First-principles data

formula  system  method  remark  kinetic energy of the primary knock-on atom at 27.36 fs [eV]  kinetic energy of the primary knock-on atom at 42.33 fs [eV]  kinetic energy of the primary knock-on atom at 62.83 fs [eV]  kinetic energy of the primary knock-on atom at 93.12 fs [eV]  kinetic energy of the primary knock-on atom at 141.31 fs [eV]  kinetic energy of the primary knock-on atom at 210.94 fs [eV]
InGaZnO4  O primary knock-on atom (PKA), layered Ga/Zn-ordered phase, b < a < c, coordinated to 1 Ga + 3 In, 182 atoms, T = 0 K, direction about 3° from [010] at 43° to the closest bond, passing 0.2 Å from the O atom 3.3 Å along the path, one run at 15.7 eV recoil  r2SCAN molecular dynamics  may be off, as a trajectory didn't conserve energy well  4.03  2.17  0.14  0.19  0.10  0.42